Simulation summary

r2SCAN+rVV10 predicts that SiH4 adsorbed on dried amorphous SiO2, with strained, exposed Si and 1.4 free OH per nm² (1.45 nm² cell) (remark: one patch of a glass that a learned potential made; the slab has a lower form) has a shortest H–H distance between the molecule and the surface of 2.15 Å and a net molecular charge in the adsorbed state (Bader partitioning) of 0.02 e. r2SCAN+rVV10 predicts that tetrakis(dimethylamido)hafnium adsorbed on a full inhibitor layer of trimethoxy(propyl)silane (bound by Si(nPr)(OMe)3 + H* → SiC5H13O2* + CH4O; 1.6 per nm²) on amorphous Ta2O5 with 4.7 OH/nm² (slab cell with a surface area of 1.27 nm²) (remark: one patch of a glass that a learned potential made; the slab has a lower form) has a shortest H–H distance between the molecule and the surface of 1.90 Å, a height of the precursor Hf atom above the topmost heavy atom of the undisturbed layer of -0.4 Å and a net molecular charge in the adsorbed state (Bader partitioning) of 0.04 e. r2SCAN+rVV10 predicts that tetrakis(dimethylamido)hafnium adsorbed on TiN(111), with a full layer of O in the places of the next N, and H on one O in three (0.93 nm² cell) (remark: a lower, reacted state exists) has a shortest H–H distance between the molecule and the surface of 2.07 Å and a net molecular charge in the adsorbed state (Bader partitioning) of 0.02 e. r2SCAN+rVV10 predicts that bis(ethylcyclopentadienyl)ruthenium adsorbed on 4H-SiC(0001) with 1 ML of H (one atop each surface Si) (slab cell with a surface area of 0.98 nm²) (remark: crowded by its periodic images; on the hexagonally stacked one of this polytype's two terraces) has a shortest H–H distance between the molecule and the surface of 2.26 Å and a net molecular charge in the adsorbed state (Bader partitioning) of -0.02 e.